Relaxed structures from a DFT study of an As dangling bond (backed by two Ga and one As) near the interface of Al2O3 on As-terminated GaAs(001)

They can include metastable forms and reference structures, such as a clean host or a free molecule. Learned potentials proposed many of the starting structures, and made any amorphous part.

A reaction's end (Al56As56FGa48H5O78), relaxed in r2SCAN:
244
Lattice="11.3358 0 0 0 11.3358 0 -0.0883 -0.3394 31.3893" pbc="T T T"
H 8.792 2.656 0.007
As 9.891 3.705 0.138
As 0.873 0.354 0.345
As 3.647 3.556 0.258
As 1.122 6.541 0.281
As 7.536 7.284 0.277
As 10.299 9.984 0.545
H 0.074 5.514 0.636
As 4.854 10.141 0.663
As 6.553 0.565 0.92
Ga 8.503 5.366 1.53
Ga 11.269 2.41 1.701
Ga 5.356 2.652 1.74
Ga 2.731 5.281 1.691
Ga 0.039 8.087 1.825
Ga 5.89 8.198 1.837
Ga 2.771 10.991 1.855
Ga 8.566 10.908 2.075
As 7.052 3.94 3.02
As 4.251 6.747 3.045
As 1.347 3.848 3.165
As 9.863 6.694 3.163
As 4.119 1.142 3.279
As 9.92 1.133 3.303
As 1.455 9.484 3.256
As 7.136 9.516 3.449
Ga 5.643 5.33 4.506
Ga 8.417 2.566 4.597
Ga 11.279 5.272 4.581
Ga 2.878 8.067 4.622
Ga 0.013 10.957 4.642
Ga 2.726 2.523 4.694
Ga 8.54 8.045 4.741
Ga 5.605 11.024 4.661
As 7.051 1.106 6.03
As 4.232 3.941 6.003
As 9.857 3.915 6.047
As 1.404 6.674 6.003
As 4.218 9.554 6.046
As 1.373 1.049 6.088
As 7.027 6.672 6.058
As 9.94 9.545 6.065
Ga 5.626 2.516 7.441
Ga 0.021 8.115 7.448
Ga 8.482 10.987 7.439
Ga 11.27 2.469 7.466
Ga 2.814 5.309 7.466
Ga 8.453 5.297 7.493
Ga 5.643 8.147 7.459
Ga 2.807 10.967 7.488
As 4.236 1.08 8.861
As 9.874 1.055 8.89
As 1.379 3.882 8.865
As 7.037 3.887 8.896
As 4.219 6.745 8.879
As 9.899 6.733 8.857
As 1.396 9.531 8.884
As 7.067 9.568 8.861
Ga 2.806 2.476 10.294
Ga 8.455 2.473 10.311
Ga 5.642 5.339 10.296
Ga 11.292 5.302 10.281
Ga 2.808 8.142 10.324
Ga 8.486 8.144 10.284
Ga 11.294 10.939 10.287
Ga 5.665 11.011 10.283
As 1.387 1.022 11.667
As 7.08 1.055 11.748
As 4.224 3.931 11.694
As 9.837 3.935 11.706
As 1.378 6.695 11.709
As 7.082 6.73 11.72
As 9.865 9.548 11.729
As 4.238 9.6 11.682
Ga 11.248 2.437 13.005
Ga 5.682 2.558 13.099
Ga 11.257 8.073 13.11
Ga 5.682 8.21 13.073
Ga 2.829 10.996 13.133
Ga 2.797 5.302 13.159
Ga 8.444 5.322 13.236
Ga 8.486 10.967 13.211
As 1.35 3.76 14.426
As 9.947 1.082 14.534
As 4.253 1.181 14.473
As 4.287 6.805 14.49
As 1.377 9.484 14.451
As 7.03 9.532 14.613
As 7.029 3.884 14.674
As 9.898 6.72 14.662
Ga 11.221 5.027 15.901
Ga 2.828 8.172 15.913
Ga 0.109 10.967 15.897
Ga 5.654 11.128 15.9
Ga 2.791 2.487 15.98
Ga 5.483 5.306 16.019
Ga 8.528 2.425 16.074
Ga 8.531 8.217 16.125
As 1.912 6.062 16.998
As 9.576 10.14 17.14
As 3.698 10.193 17.152
As 1.848 0.608 17.385
As 3.692 4.337 17.428
As 7.029 1.025 17.533
As 10.12 3.582 17.495
As 7.044 6.681 17.501
H 5.932 2.113 17.696
H 1.436 6.306 18.414
Al 8.698 5.205 18.59
Al 10.035 9.844 19.414
Al 4.236 10.261 19.506
O 9.741 6.109 19.684
Al 6.392 7.392 19.722
O 10.9 8.331 19.95
O 5.064 8.731 20.016
O 5.305 0.29 20.089
O 8.4 10.136 20.11
O 8.183 4.341 20.153
O 2.231 7.49 20.233
O 2.568 10.314 20.179
Al 7.263 0.131 20.288
O 2.719 1.983 20.268
Al 1.47 0.571 20.428
O 5.476 3.244 20.415
Al 1.186 9.074 20.395
O 0.057 10.657 20.409
O 5.125 6.256 20.451
O 8.255 1.603 20.552
Al 4.436 1.794 20.576
O 0.254 1.965 20.606
O 0.358 4.632 20.626
Al 3.938 7.551 20.707
Al 7.243 3.068 20.814
O 2.844 4.679 20.817
Al 1.55 5.91 20.8
O 7.75 7.744 20.779
Al 9.89 4.759 20.926
Al 9.597 7.421 20.911
Al 1.53 3.265 20.952
Al 4.596 4.694 21.134
Al 9.981 1.659 21.286
Al 7.872 9.243 21.848
O 9.693 3.268 22.064
O 9.605 8.909 22.135
O 7.203 10.927 22.11
O 9.754 6.063 22.167
O 1.06 9.058 22.172
O 1.754 0.627 22.299
O 4.385 1.708 22.346
O 3.761 7.727 22.44
Al 10.929 10.125 22.4
O 10.148 0.409 22.503
O 1.338 6.373 22.519
O 7.01 2.899 22.589
O 4.862 4.521 22.847
O 1.469 3.444 22.904
O 4.132 10.257 22.935
Al 3.391 0.404 23.03
Al 2.071 7.924 23.029
O 6.675 8.53 23.136
Al 4.936 8.827 23.253
Al 5.448 2.603 23.445
Al 8.57 3.062 23.418
Al 1.318 1.802 23.598
Al 1.331 5.066 23.717
Al 7.501 0.227 23.75
Al 9.555 5.948 23.895
O 8.625 1.549 24.235
O 11.187 10.315 24.207
O 5.989 0.93 24.35
O 8.507 4.524 24.343
O 8.755 7.408 24.43
O 2.73 1.142 24.508
O 8.646 10.412 24.543
Al 10.03 0.405 24.561
Al 4.633 5.055 24.58
O 2.802 5.609 24.58
O -0.053 1.791 24.653
O 11.121 5.401 24.653
O 2.057 8.5 24.686
Al 6.747 7.677 24.785
O 4.934 8.26 24.923
O 4.97 3.32 24.952
O 6.297 5.946 24.986
Al 9.12 8.895 25.329
Al 0.766 9.524 25.432
Al 7.524 4.923 25.81
Al 3.494 8.997 25.804
O 4.213 10.605 25.945
Al 5.584 0.356 25.986
Al 2.827 0.559 26.197
O 7.558 8.538 26.226
O 10.715 8.732 26.309
Al 2.791 6.034 26.368
O 1.877 10.371 26.431
O 10.27 0.472 26.515
Al -0.062 1.961 26.453
O 4.206 5.048 26.491
Al 10.85 5.176 26.494
O 9.003 5.66 26.565
Al 4.775 3.392 26.737
O 4.463 1.529 26.846
O 1.682 1.881 26.827
O 6.975 0.022 26.878
O 10.597 3.503 26.946
O 6.621 3.841 26.922
O 1.207 5.593 26.932
O 3.2 7.68 26.962
Al 7.64 8.393 27.947
Al 11.087 8.656 28.136
F 8.246 1.995 28.152
Al 10.246 0.286 28.302
Al 8.878 5.808 28.344
O 3.648 3.16 28.411
O 7.364 6.713 28.373
Al 7.102 0.575 28.505
Al 1.787 2.423 28.548
O 10.609 5.637 28.507
Al 7.02 3.507 28.647
O 9.352 8.498 28.623
O 11.123 1.774 28.682
O 1.079 7.642 28.688
O 0.16 10.321 28.679
Al 4.424 1.379 28.76
Al 1.085 5.75 28.849
Al 3.015 7.726 28.765
Al 10.491 3.546 28.891
O 5.292 -0.182 28.973
O 8.584 4.234 29.014
O 2.653 0.889 29.057
O 6.072 2.079 29.064
O 0.99 3.908 29.119
O 2.925 5.891 29.086
O 8.739 -0.185 29.153
O 5.711 4.822 29.334
O 4.84 7.737 29.279
O 6.98 9.248 29.342
O 3.049 9.463 29.312
Al 1.785 10.705 29.473
Al 3.97 4.488 29.595
Al 5.013 9.535 29.629
Al 6.12 6.526 29.662
Al 8.659 9.558 30.003
H 6.833 0.385 30.855

A reaction's end (Al56As56FGa48H5O78), relaxed in r2SCAN:
244
Lattice="11.3358 0 0 0 11.3358 0 -0.0883 -0.3394 31.3893" pbc="T T T"
H 8.983 2.747 0.033
As 3.546 3.639 0.242
As 10.042 3.821 0.169
As 7.519 7.315 0.316
As 0.881 0.318 0.422
As 1.723 7.12 0.379
As 10.335 9.993 0.592
As 4.793 10.193 0.745
Ga 5.832 3.181 0.819
As 6.021 0.844 1.62
Ga 8.56 5.411 1.565
Ga 0.033 2.436 1.697
Ga 2.792 5.387 1.736
Ga 0.085 8.13 1.849
Ga 5.878 8.235 1.863
Ga 2.718 10.845 1.914
Ga 8.548 10.957 2.118
As 7.059 3.959 2.94
As 4.314 6.772 3.126
As 1.443 3.873 3.158
As 9.968 6.679 3.156
As 4.223 0.908 3.305
As 9.963 1.184 3.29
As 1.428 9.453 3.381
As 7.193 9.482 3.464
Ga 8.419 2.577 4.543
Ga 5.738 5.341 4.502
Ga 2.92 2.582 4.614
Ga 0.007 5.241 4.601
Ga 8.64 8.028 4.722
Ga 2.91 8.051 4.689
Ga 0.036 10.999 4.673
Ga 5.659 10.885 4.778
As 1.511 1.081 6.018
As 7.098 1.088 6.023
As 9.885 3.888 6.032
As 4.338 3.958 6.017
As 1.439 6.645 6.042
As 7.122 6.666 6.062
As 9.984 9.553 6.083
As 4.257 9.475 6.151
Ga 0.016 2.458 7.421
Ga 5.692 2.491 7.449
Ga 2.866 5.282 7.481
Ga 8.518 5.279 7.503
Ga 0.059 8.109 7.462
Ga 5.716 8.086 7.508
Ga 2.852 10.966 7.499
Ga 8.522 10.98 7.451
As 9.949 1.044 8.87
As 4.284 1.07 8.873
As 1.423 3.859 8.87
As 7.094 3.869 8.904
As 4.272 6.7 8.91
As 9.945 6.721 8.873
As 1.438 9.525 8.893
As 7.116 9.553 8.881
Ga 2.844 2.454 10.303
Ga 8.518 2.453 10.302
Ga 0.001 5.284 10.286
Ga 5.689 5.298 10.32
Ga 2.853 8.125 10.324
Ga 8.527 8.126 10.3
Ga -0.003 10.92 10.294
Ga 5.704 10.992 10.293
As 1.422 1.001 11.679
As 7.129 1.039 11.744
As 4.259 3.902 11.711
As 9.879 3.917 11.712
As 1.417 6.679 11.713
As 7.119 6.708 11.734
As 9.902 9.531 11.741
As 4.273 9.582 11.691
Ga 11.281 2.415 13.013
Ga 5.72 2.527 13.104
Ga 11.288 8.05 13.115
Ga 5.71 8.185 13.079
Ga 2.859 10.97 13.142
Ga 2.826 5.281 13.163
Ga 8.479 5.298 13.244
Ga 8.516 10.947 13.215
As 1.377 3.741 14.434
As 9.972 1.062 14.541
As 4.285 1.155 14.479
As 4.308 6.784 14.495
As 1.402 9.46 14.46
As 7.053 9.513 14.615
As 7.057 3.861 14.681
As 9.926 6.7 14.673
Ga 11.244 5.004 15.909
Ga 2.848 8.146 15.922
Ga 0.127 10.943 15.9
Ga 5.673 11.1 15.909
Ga 2.817 2.462 15.98
Ga 5.501 5.281 16.017
Ga 8.548 2.399 16.082
Ga 8.546 8.197 16.126
As 1.939 6.029 17.01
As 9.587 10.121 17.14
As 3.711 10.169 17.156
As 1.863 0.586 17.384
As 3.72 4.306 17.432
As 7.042 1 17.544
As 10.127 3.569 17.504
As 7.032 6.675 17.502
H 5.944 2.088 17.702
H 1.461 6.259 18.429
Al 8.678 5.186 18.571
Al 10.013 9.823 19.416
Al 4.214 10.24 19.511
O 9.704 6.095 19.676
Al 6.358 7.371 19.725
O 10.872 8.308 19.965
O 5.036 8.71 20.031
O 5.28 0.272 20.091
O 8.158 4.307 20.128
O 8.382 10.108 20.115
O 2.206 7.48 20.236
O 2.545 10.293 20.179
Al 7.241 0.1 20.287
O 2.688 1.968 20.261
Al 1.445 0.549 20.42
O 5.44 3.23 20.412
Al 1.161 9.057 20.402
O 0.034 10.634 20.411
O 5.091 6.237 20.461
O 8.223 1.577 20.567
Al 4.405 1.776 20.569
O 0.222 1.941 20.61
O 0.317 4.613 20.615
Al 3.909 7.536 20.726
Al 7.209 3.046 20.799
O 2.802 4.666 20.798
Al 1.508 5.898 20.773
O 7.705 7.723 20.796
Al 1.495 3.249 20.932
Al 9.85 4.734 20.908
Al 9.554 7.401 20.905
Al 4.551 4.674 21.129
Al 9.949 1.636 21.293
Al 7.831 9.208 21.873
O 9.657 3.25 22.067
O 9.679 6.033 22.15
O 9.568 8.875 22.15
O 7.169 10.892 22.114
O 1.033 9.039 22.18
O 1.737 0.597 22.287
O 4.355 1.694 22.34
Al 10.895 10.089 22.403
O 10.116 0.376 22.504
O 1.282 6.354 22.495
O 3.722 7.698 22.461
O 6.969 2.9 22.575
O 1.442 3.425 22.879
O 4.791 4.499 22.852
O 4.108 10.231 22.94
Al 3.372 0.381 23.024
Al 2.026 7.89 23.04
O 6.633 8.503 23.182
Al 4.891 8.796 23.288
Al 5.411 2.606 23.435
Al 8.522 3.044 23.412
Al 1.3 1.782 23.564
Al 7.459 0.201 23.749
Al 1.273 5.042 23.683
Al 9.464 5.919 23.866
O 8.588 1.526 24.221
O 11.145 10.283 24.212
O 5.953 0.925 24.335
O 8.432 4.492 24.366
Al 9.996 0.38 24.533
O 2.704 1.135 24.494
O 8.717 7.376 24.458
O 11.255 1.776 24.604
Al 4.562 5.044 24.588
O 11.034 5.338 24.591
O 2.718 5.6 24.576
O 8.6 10.39 24.557
O 1.996 8.449 24.702
Al 6.686 7.655 24.839
O 5 3.327 24.965
O 6.236 5.922 25.025
O 4.87 8.229 24.961
Al 9.069 8.872 25.353
Al 0.713 9.486 25.444
Al 7.434 4.863 25.845
Al 3.423 8.997 25.839
O 4.192 10.592 25.933
Al 5.547 0.368 25.971
Al 2.804 0.538 26.177
O 7.532 8.486 26.274
O 10.652 8.738 26.348
Al -0.075 1.956 26.383
Al 10.743 5.105 26.39
Al 2.697 6.045 26.376
O 1.862 10.339 26.399
O 10.251 0.491 26.496
O 4.096 5.02 26.473
O 8.935 5.588 26.607
Al 4.727 3.385 26.743
O 4.402 1.516 26.82
O 1.646 1.852 26.814
O 6.93 0.062 26.883
O 10.566 3.462 26.929
O 1.051 5.631 26.869
O 6.535 3.844 27.034
O 3.107 7.684 27.008
Al 7.67 8.372 28.006
Al 11.004 8.689 28.193
Al 10.253 0.285 28.274
O 3.695 3.141 28.407
Al 8.778 5.617 28.387
Al 1.696 2.361 28.545
O 7.377 6.696 28.503
Al 6.871 0.137 28.599
Al 4.388 1.39 28.734
O 11.107 1.773 28.716
O 10.495 5.505 28.662
Al 0.979 5.722 28.728
O 0.942 7.594 28.71
O 9.3 8.647 28.713
O 0.156 10.347 28.681
Al 2.894 7.706 28.835
Al 10.497 3.538 28.947
Al 6.777 3.551 28.853
O 8.492 3.964 28.925
O 5.083 -0.223 28.993
O 6.178 1.905 28.959
O 2.801 5.868 28.971
O 8.702 0.001 29.052
O 2.604 0.899 29.076
O 1.004 3.902 29.061
O 6.912 9.48 29.137
O 5.576 4.867 29.373
O 4.767 7.732 29.361
O 2.944 9.445 29.35
Al 3.811 4.508 29.586
Al 1.733 10.728 29.552
Al 4.824 9.525 29.709
Al 6.058 6.543 29.763
Al 8.552 9.811 30.093
H 0.663 5.835 31.033
H 6.822 3.241 31.096
F 7.576 10.661 31.266

A reaction's end (Al56As56FGa48H5O78), relaxed in r2SCAN:
244
Lattice="11.3358 0 0 0 11.3358 0 -0.0883 -0.3394 31.3893" pbc="T T T"
H 8.978 2.598 0.061
As 9.968 3.738 0.156
As 3.541 3.574 0.281
As 1.133 6.614 0.298
As 7.505 7.337 0.31
As 0.861 0.421 0.386
H 0.086 5.575 0.621
As 10.296 10.058 0.558
As 4.829 10.173 0.741
As 6.519 0.619 0.899
Ga 8.471 5.352 1.475
Ga 5.34 2.726 1.684
Ga 2.712 5.337 1.72
Ga 11.314 2.508 1.753
Ga 0.015 8.122 1.847
Ga 5.889 8.216 1.89
Ga 2.746 11.048 1.907
Ga 8.544 10.979 2.07
As 7.029 3.975 3.008
As 4.234 6.788 3.079
As 1.361 3.919 3.23
As 9.823 6.719 3.15
As 4.121 1.209 3.283
As 9.914 1.196 3.301
As 1.425 9.526 3.277
As 7.131 9.582 3.463
Ga 5.64 5.364 4.515
Ga 8.395 2.611 4.595
Ga 11.249 5.335 4.599
Ga 2.855 8.112 4.644
Ga 2.737 2.567 4.726
Ga 8.534 8.089 4.738
Ga -0.012 11.01 4.654
Ga 5.586 11.079 4.67
As 7.04 1.149 6.04
As 4.235 3.986 6.029
As 1.385 6.719 6.024
As 1.362 1.091 6.097
As 9.836 3.956 6.053
As 7.019 6.716 6.06
As 4.205 9.598 6.054
As 9.927 9.585 6.075
Ga 8.466 11.024 7.446
Ga 11.255 2.51 7.47
Ga 5.622 2.554 7.458
Ga 2.801 5.349 7.478
Ga 8.439 5.338 7.5
Ga 0.006 8.159 7.462
Ga 5.63 8.185 7.462
Ga 2.793 11.006 7.497
As 4.226 1.115 8.87
As 9.863 1.091 8.895
As 1.367 3.916 8.871
As 7.031 3.926 8.909
As 4.209 6.783 8.888
As 9.888 6.768 8.866
As 1.387 9.569 8.896
As 7.055 9.602 8.867
Ga 2.794 2.509 10.298
Ga 8.446 2.506 10.319
Ga 11.281 5.335 10.287
Ga 5.63 5.373 10.303
Ga 2.797 8.176 10.332
Ga 8.472 8.176 10.29
Ga 5.654 11.042 10.289
Ga 11.282 10.973 10.293
As 1.378 1.052 11.673
As 4.215 3.961 11.698
As 9.829 3.963 11.714
As 1.37 6.723 11.715
As 7.072 6.76 11.727
As 4.229 9.63 11.69
As 9.855 9.576 11.732
As 7.071 1.084 11.753
Ga 11.239 2.463 13.011
Ga 5.671 2.584 13.101
Ga 11.247 8.1 13.113
Ga 5.671 8.236 13.078
Ga 2.82 11.024 13.138
Ga 2.789 5.327 13.162
Ga 8.433 5.348 13.239
Ga 8.477 10.99 13.213
As 1.347 3.781 14.429
As 9.941 1.101 14.536
As 4.245 1.206 14.479
As 4.28 6.827 14.495
As 1.37 9.507 14.453
As 7.024 9.554 14.616
As 7.022 3.905 14.677
As 9.891 6.742 14.664
Ga 11.215 5.047 15.897
Ga 2.82 8.193 15.914
Ga 0.103 10.986 15.9
Ga 5.649 11.151 15.898
Ga 2.784 2.509 15.989
Ga 5.476 5.324 16.021
Ga 8.52 2.44 16.072
Ga 8.525 8.236 16.126
As 1.901 6.083 16.998
As 3.699 10.208 17.15
As 9.574 10.154 17.144
As 1.844 0.62 17.391
As 3.682 4.362 17.433
As 7.028 1.037 17.534
As 10.126 3.587 17.485
As 7.048 6.684 17.502
H 5.93 2.124 17.704
H 1.414 6.321 18.412
Al 8.702 5.2 18.581
Al 10.041 9.827 19.409
Al 4.248 10.244 19.501
O 9.743 6.099 19.681
Al 6.4 7.374 19.727
O 10.907 8.314 19.947
O 5.069 8.71 20.012
O 5.317 0.271 20.092
O 8.19 4.321 20.137
O 8.408 10.113 20.11
O 2.244 7.476 20.227
O 2.577 10.296 20.164
Al 7.272 0.106 20.295
O 2.733 1.974 20.258
Al 1.483 0.556 20.403
O 5.479 3.234 20.412
Al 1.197 9.057 20.385
O 0.067 10.639 20.404
O 8.261 1.583 20.548
O 5.139 6.235 20.467
Al 4.448 1.779 20.575
O 0.263 1.949 20.598
O 0.36 4.618 20.611
Al 3.948 7.53 20.709
Al 7.248 3.05 20.797
O 2.848 4.67 20.804
Al 1.552 5.898 20.78
O 7.753 7.725 20.789
Al 1.538 3.254 20.93
Al 9.89 4.742 20.915
Al 9.602 7.404 20.911
Al 4.595 4.674 21.145
Al 9.987 1.646 21.276
Al 7.879 9.214 21.862
O 9.697 3.253 22.059
O 9.617 8.887 22.138
O 7.212 10.898 22.113
O 9.733 6.037 22.163
O 1.073 9.04 22.161
O 1.781 0.601 22.272
O 4.405 1.69 22.345
O 3.772 7.697 22.442
Al 10.944 10.11 22.377
O 10.147 0.388 22.485
O 1.332 6.357 22.5
O 7.016 2.887 22.571
O 1.484 3.431 22.874
O 4.833 4.478 22.866
O 4.152 10.225 22.925
Al 3.415 0.375 23.015
Al 2.078 7.9 23.016
O 6.688 8.501 23.161
Al 4.949 8.793 23.263
Al 5.466 2.595 23.447
Al 8.567 3.043 23.41
Al 1.348 1.785 23.553
Al 7.512 0.198 23.749
Al 1.319 5.046 23.692
Al 9.515 5.91 23.888
O 8.633 1.526 24.221
O 11.22 10.325 24.177
O 6.004 0.905 24.341
O 8.479 4.484 24.367
O 8.749 7.378 24.439
Al 10.049 0.393 24.517
O 2.747 1.13 24.483
O 8.665 10.389 24.545
O -0.033 1.788 24.59
Al 4.63 5.023 24.607
O 11.096 5.363 24.62
O 2.776 5.585 24.576
O 2.068 8.479 24.67
Al 6.751 7.635 24.818
O 4.938 8.224 24.935
O 5.124 3.324 24.99
O 6.289 5.911 25.031
Al 9.114 8.866 25.335
Al 0.783 9.514 25.395
Al 3.499 8.977 25.796
Al 7.478 4.831 25.867
O 4.225 10.584 25.918
Al 5.597 0.343 25.973
Al 2.847 0.542 26.17
O 7.581 8.481 26.268
O 10.727 8.739 26.279
Al -0.014 1.974 26.367
Al 10.816 5.138 26.441
Al 2.749 6.006 26.364
O 1.888 10.354 26.409
O 10.296 0.509 26.481
O 4.145 4.987 26.483
O 8.983 5.607 26.58
O 4.453 1.508 26.811
O 1.703 1.865 26.807
Al 4.86 3.388 26.787
O 6.976 -0.034 26.877
O 10.636 3.475 26.914
O 1.136 5.619 26.921
O 3.174 7.662 26.959
O 6.615 3.855 27.101
Al 7.718 8.373 27.995
Al 11.105 8.687 28.094
Al 10.306 0.32 28.251
Al 8.814 5.592 28.35
O 3.722 3.117 28.446
Al 1.775 2.388 28.54
O 7.44 6.711 28.52
Al 6.909 0.097 28.59
O 10.545 5.531 28.607
O 9.406 8.613 28.617
Al 4.436 1.352 28.703
O 11.167 1.782 28.701
O 1.025 7.618 28.66
Al 2.937 7.701 28.749
O 0.168 10.346 28.665
Al 1.028 5.739 28.838
O 5.101 -0.303 28.939
O 6.207 1.84 28.882
Al 10.527 3.537 28.907
O 8.609 3.927 28.856
O 8.781 0.026 29.098
O 2.646 0.877 29.06
Al 6.866 3.496 29.115
O 1.04 3.902 29.095
O 2.868 5.896 29.061
O 7.111 9.52 29.218
O 5.577 4.916 29.339
O 4.813 7.793 29.291
O 2.896 9.413 29.394
Al 1.724 10.749 29.541
Al 3.875 4.495 29.618
Al 6.072 6.565 29.724
Al 4.707 9.534 29.742
Al 8.793 9.742 29.938
H 6.786 0.433 30.826
F 6.949 3.365 30.836

A reaction's end (Al56As56FGa48H5O78), relaxed in r2SCAN:
244
Lattice="11.3358 0 0 0 11.3358 0 -0.0883 -0.3394 31.3893" pbc="T T T"
H 9.05 2.746 0.05
As 10.068 3.854 0.174
As 3.514 3.574 0.311
As 7.507 7.35 0.316
As 0.859 0.409 0.394
As 1.692 7.12 0.398
As 10.3 10.038 0.58
As 4.824 10.167 0.75
As 6.519 0.616 0.899
Ga 8.514 5.396 1.498
Ga 5.353 2.736 1.681
Ga 0.009 2.529 1.756
Ga 2.754 5.372 1.756
Ga 0.076 8.138 1.892
Ga 5.897 8.227 1.91
Ga 2.752 11.055 1.924
Ga 8.555 10.99 2.077
As 7.054 3.991 3.003
As 4.282 6.796 3.134
As 1.383 3.945 3.239
As 9.87 6.734 3.16
As 4.141 1.221 3.29
As 9.931 1.216 3.299
As 1.443 9.565 3.335
As 7.149 9.595 3.473
Ga 5.691 5.375 4.547
Ga 8.416 2.627 4.596
Ga 11.275 5.344 4.623
Ga 2.768 2.592 4.731
Ga 2.885 8.132 4.673
Ga 8.57 8.116 4.742
Ga 0.006 11.05 4.683
Ga 5.607 11.095 4.681
As 7.063 1.165 6.049
As 4.265 4 6.045
As 1.409 6.734 6.042
As 1.39 1.125 6.114
As 9.855 3.967 6.067
As 7.066 6.736 6.077
As 4.234 9.618 6.076
As 9.95 9.609 6.092
Ga 11.276 2.529 7.488
Ga 5.645 2.564 7.473
Ga 2.826 5.361 7.492
Ga 8.467 5.351 7.519
Ga 0.028 8.174 7.476
Ga 5.661 8.198 7.475
Ga 2.814 11.025 7.51
Ga 8.484 11.04 7.46
As 4.248 1.127 8.886
As 9.884 1.104 8.908
As 1.389 3.932 8.889
As 7.053 3.937 8.922
As 4.234 6.795 8.899
As 9.913 6.781 8.883
As 1.408 9.584 8.907
As 7.077 9.615 8.884
Ga 2.812 2.518 10.312
Ga 8.465 2.515 10.332
Ga 11.302 5.345 10.305
Ga 5.649 5.38 10.315
Ga 2.817 8.186 10.341
Ga 8.491 8.184 10.303
Ga 5.671 11.05 10.304
Ga 11.299 10.982 10.304
As 1.395 1.058 11.684
As 4.232 3.968 11.71
As 9.848 3.97 11.727
As 1.391 6.732 11.728
As 7.089 6.766 11.739
As 4.246 9.636 11.703
As 9.873 9.582 11.744
As 7.089 1.09 11.765
Ga 11.253 2.464 13.023
Ga 5.684 2.585 13.113
Ga 11.261 8.103 13.124
Ga 5.684 8.237 13.089
Ga 2.832 11.026 13.149
Ga 2.803 5.33 13.174
Ga 8.491 10.99 13.223
Ga 8.447 5.349 13.251
As 1.361 3.78 14.439
As 9.954 1.097 14.546
As 4.257 1.206 14.49
As 4.293 6.827 14.506
As 1.383 9.508 14.463
As 7.036 9.552 14.626
As 7.034 3.904 14.686
As 9.904 6.742 14.675
Ga 11.224 5.042 15.906
Ga 2.829 8.189 15.922
Ga 0.113 10.981 15.912
Ga 5.659 11.147 15.907
Ga 2.793 2.504 16.002
Ga 5.484 5.318 16.03
Ga 8.528 2.432 16.078
Ga 8.534 8.23 16.136
As 1.91 6.078 17.006
As 9.584 10.146 17.156
As 3.709 10.199 17.156
As 1.854 0.609 17.403
As 3.692 4.358 17.444
As 7.035 1.029 17.542
As 10.138 3.572 17.487
As 7.055 6.67 17.51
H 5.937 2.115 17.712
H 1.422 6.315 18.419
Al 8.699 5.169 18.581
Al 10.036 9.791 19.418
Al 4.244 10.204 19.508
O 9.736 6.063 19.687
Al 6.391 7.337 19.737
O 10.9 8.276 19.957
O 5.059 8.67 20.021
O 5.316 0.229 20.099
O 8.185 4.277 20.133
O 8.401 10.067 20.115
O 2.238 7.438 20.239
O 2.572 10.256 20.17
Al 7.269 0.061 20.306
O 2.729 1.934 20.267
Al 1.479 0.516 20.409
O 5.472 3.191 20.413
Al 1.192 9.018 20.396
O 0.062 10.599 20.415
O 5.132 6.195 20.477
O 8.26 1.537 20.554
Al 4.444 1.735 20.581
O 0.258 1.907 20.604
O 0.351 4.576 20.615
Al 3.941 7.49 20.723
Al 7.243 3.005 20.793
O 2.838 4.63 20.81
Al 1.542 5.858 20.783
O 7.74 7.683 20.806
Al 1.531 3.213 20.936
Al 9.881 4.7 20.915
Al 9.591 7.366 20.917
Al 4.587 4.63 21.145
Al 9.984 1.602 21.282
Al 7.867 9.168 21.879
O 9.691 3.21 22.062
O 9.607 8.844 22.148
O 7.205 10.853 22.122
O 9.715 5.994 22.162
O 1.069 8.999 22.172
O 1.774 0.559 22.279
O 4.4 1.643 22.351
Al 10.936 10.064 22.386
O 10.142 0.344 22.494
O 1.316 6.315 22.502
O 3.762 7.652 22.458
O 7.009 2.835 22.567
O 1.475 3.387 22.881
O 4.825 4.424 22.866
O 4.137 10.18 22.938
Al 3.407 0.333 23.022
Al 2.067 7.852 23.028
O 6.67 8.463 23.182
Al 4.929 8.75 23.289
Al 5.462 2.551 23.449
Al 8.557 2.995 23.409
Al 1.339 1.741 23.559
Al 1.306 5.004 23.691
Al 7.502 0.153 23.758
Al 9.488 5.866 23.882
O 8.625 1.481 24.227
O 11.205 10.272 24.188
O 5.995 0.859 24.35
O 8.453 4.438 24.36
O 8.734 7.335 24.446
Al 10.039 0.344 24.523
O 2.741 1.091 24.49
O -0.04 1.734 24.598
Al 4.621 4.976 24.602
O 11.069 5.309 24.603
O 2.774 5.549 24.563
O 8.653 10.343 24.554
O 2.051 8.416 24.689
Al 6.732 7.595 24.836
O 5.141 3.286 24.995
O 6.269 5.871 25.032
O 4.916 8.181 24.961
Al 9.101 8.82 25.344
Al 0.767 9.459 25.406
Al 3.473 8.939 25.834
Al 7.449 4.778 25.86
O 4.219 10.542 25.934
Al 5.591 0.3 25.984
Al 2.842 0.494 26.174
Al 2.752 5.982 26.349
O 7.571 8.435 26.282
O 10.712 8.688 26.294
Al -0.026 1.916 26.375
Al 10.781 5.081 26.413
O 1.886 10.299 26.406
O 10.286 0.453 26.493
O 4.128 4.938 26.477
O 8.954 5.551 26.568
O 4.445 1.469 26.816
O 1.692 1.809 26.815
Al 4.852 3.346 26.793
O 6.97 -0.075 26.889
O 10.619 3.421 26.904
O 1.122 5.566 26.855
O 3.149 7.621 26.999
O 6.602 3.819 27.118
Al 7.707 8.326 28.01
Al 11.087 8.634 28.111
Al 10.292 0.266 28.266
Al 8.795 5.541 28.337
Al 1.773 2.34 28.54
O 3.714 3.071 28.456
O 7.426 6.661 28.53
Al 6.901 0.046 28.604
O 10.537 5.487 28.558
O 9.392 8.562 28.638
Al 4.43 1.306 28.708
O 11.147 1.737 28.709
Al 1.022 5.662 28.706
O 0.989 7.535 28.674
O 0.161 10.294 28.676
Al 2.904 7.642 28.817
O 6.198 1.796 28.892
Al 10.514 3.491 28.896
O 8.606 3.88 28.867
O 5.091 10.988 28.945
O 2.829 5.817 29.037
O 8.77 -0.03 29.117
O 2.639 0.837 29.073
Al 6.858 3.45 29.133
O 1.025 3.86 29.06
O 7.094 9.471 29.227
O 4.786 7.738 29.328
O 5.567 4.873 29.367
O 2.882 9.383 29.377
Al 3.861 4.448 29.629
Al 1.713 10.71 29.556
Al 6.062 6.524 29.748
Al 4.683 9.49 29.75
Al 8.773 9.684 29.969
H 6.79 0.413 30.825
F 6.958 3.31 30.852
H 0.623 5.852 31.047
